First-principles data

- Na2Li2IrO4 in C2/m, V_O⁰ defect (3-fold site), 27-atom supercell: MS1 (remark: doubtful: the moment doesn't fit the electron count, so bands are partly filled on this k-mesh) net spin moment of the cell 1.636 μB, largest spin moment on one atom 0.648 μB
- Co3PdNi6 in P2_1/m: r²SCAN lowest optical phonon at the zone centre (negative if imaginary) 108.8 cm⁻¹